Computed values

| Formula | Symmetry | Theory | Result |
|---|---|---|---|
| TiNbSi | P4/nmm | MVS | near-Fermi-level density of states (DOS, window half-width ≈ 0.2 eV) 0.511 states/eV per atom |
| La6BiAsO12 | R-3 | SCAN+rVV10 | ΔE_f -3.14 eV per atom |